P on Si's site with added H near the interface of HfO2/SiO2 on Si0.75Ge0.25(001) strained to Si, 7.3 Å into the Si0.75Ge0.25 from interface 1, the upper (001) face of Si0.75Ge0.25 against SiO2 / TASK (remark: one site in one model; shallow levels aren't counted; the passivant doesn't stay bonded at the defect; its depth differs with its charge) / stable charge state for E_F from E_V to E_C in Si0.75Ge0.25 0.00 e
V_O near the SiO2/Si0.75Ge0.25(110) interface, Si0.75Ge0.25 strained to Si, 5.1 Å from interface 1 in a-SiO2, coordinated by 2 Si / HSE (remark: one site in one model; shallow levels aren't counted) / stable charge state for E_F from E_V to E_C in Si0.75Ge0.25 0.00 e